First-principles data

With transition-state theory on RPBE with PBEsol's prefactor, we obtain for an adsorbed Rh monomer at a type-B step (triangular microfacet) on Pd(111) (remark: the same calculation in r2SCAN+rVV10 missed its lab check on barriers; the adatom is metastable, as it's lower once it enters or rearranges the surface; the slab's magnetism may be an artefact; the prefactor is assumed, and may be tenfold off; only a scale, as the barrier is under 3 kT) an exchange-mediated step-descent rate per path, 100 °C of 1.9e+11 s⁻¹, an exchange-mediated step-descent rate per path, 250 °C of 3.8e+11 s⁻¹ and an exchange-mediated step-descent rate per path, 400 °C of 5.6e+11 s⁻¹.
With transition-state theory on r2SCAN+rVV10, we obtain for a single Cr adatom at an A step (with a square microfacet) of Al(111) (remark: this method missed its lab check on barriers; the prefactor is assumed, and may be tenfold off; only a scale, as the barrier is under 3 kT) an exchange-mediated step-descent rate per path, 100 °C of 1.5e+11 s⁻¹, an exchange-mediated step-descent rate per path, 250 °C of 3.2e+11 s⁻¹ and an exchange-mediated step-descent rate per path, 400 °C of 4.9e+11 s⁻¹.
With transition-state theory on r2SCAN+rVV10 with PBEsol's prefactor, we obtain for an adsorbed Sb monomer at a type-B step (triangular microfacet) on Rh(111) (remark: this method missed its lab check on barriers; the slab's magnetism may be an artefact; the prefactor is assumed, and may be tenfold off) an exchange-mediated step-descent rate per path, 25 °C of 66000 s⁻¹, an exchange-mediated step-descent rate per path, 100 °C of 2.1e+06 s⁻¹, an exchange-mediated step-descent rate per path, 250 °C of 1.1e+08 s⁻¹ and an exchange-mediated step-descent rate per path, 400 °C of 9.8e+08 s⁻¹.
With transition-state theory on PBEsol, we obtain for the isolated Cu adatom on Hf(0001) at an A step (square microfacet) (remark: the same calculation in r2SCAN+rVV10 missed its lab check on barriers; the prefactor is assumed, and may be tenfold off) an exchange-mediated step-descent rate per path, 25 °C of 0.14 s⁻¹, an exchange-mediated step-descent rate per path, 100 °C of 62 s⁻¹, an exchange-mediated step-descent rate per path, 250 °C of 63000 s⁻¹ and an exchange-mediated step-descent rate per path, 400 °C of 3e+06 s⁻¹.
Calculations on Hf/Ta(110), single adatom at a close-packed step with transition-state theory on RPBE with PBEsol's prefactor (remark: the same calculation in r2SCAN+rVV10 missed its lab check on barriers; the prefactor is assumed, and may be tenfold off) yield an exchange-mediated step-descent rate per path, 25 °C of 1500 s⁻¹, an exchange-mediated step-descent rate per path, 100 °C of 94000 s⁻¹, an exchange-mediated step-descent rate per path, 250 °C of 1.1e+07 s⁻¹ and an exchange-mediated step-descent rate per path, 400 °C of 1.5e+08 s⁻¹.
Calculations on the isolated In adatom on Au(111) at an A step (square microfacet) with transition-state theory on RPBE with r2SCAN+rVV10's prefactor (remark: the same calculation in r2SCAN+rVV10 missed its lab check on barriers; the prefactor is assumed, and may be tenfold off; only a scale, as the barrier is under 3 kT) yield an exchange-mediated step-descent rate per path, 250 °C of 1.1e+11 s⁻¹ and an exchange-mediated step-descent rate per path, 400 °C of 1.8e+11 s⁻¹.
Calculations on a single Ta adatom at a close-packed step of V(110) with transition-state theory on RPBE with PBEsol's prefactor (remark: the same calculation in r2SCAN+rVV10 missed its lab check on barriers; the adatom is metastable, as it's lower once it enters or rearranges the surface; the prefactor is assumed, and may be tenfold off) yield an exchange-mediated step-descent rate per path, 25 °C of 2.6e+10 s⁻¹ and an exchange-mediated step-descent rate per path, 100 °C of 5.7e+10 s⁻¹.
Calculations on an isolated Ru adatom at the A-type step (square microfacet) of Ru(0001), with every third edge site occupied by Ge with transition-state theory on r2SCAN+rVV10 with PBEsol's prefactor (remark: this method missed its lab check on barriers; the program warned about an electronic state; functionals disagree on its spin; the slab's magnetism may be an artefact; the added element's arrangement is assumed; the prefactor is assumed, and may be tenfold off) yield an exchange-mediated step-descent rate per path, 25 °C of 14000 s⁻¹, an exchange-mediated step-descent rate per path, 100 °C of 680000 s⁻¹, an exchange-mediated step-descent rate per path, 250 °C of 5.6e+07 s⁻¹ and an exchange-mediated step-descent rate per path, 400 °C of 6.5e+08 s⁻¹.
Calculations on a single Ti adatom at an A step (with a square microfacet) of Cu(111) with transition-state theory on PBEsol with r2SCAN+rVV10's prefactor (remark: the same calculation in r2SCAN+rVV10 missed its lab check on barriers; the adatom is metastable, as it's lower once it enters or rearranges the surface; the prefactor is assumed, and may be tenfold off) yield an exchange-mediated step-descent rate per path, 25 °C of 2e+07 s⁻¹, an exchange-mediated step-descent rate per path, 100 °C of 1.8e+08 s⁻¹, an exchange-mediated step-descent rate per path, 250 °C of 2.4e+09 s⁻¹ and an exchange-mediated step-descent rate per path, 400 °C of 9.8e+09 s⁻¹.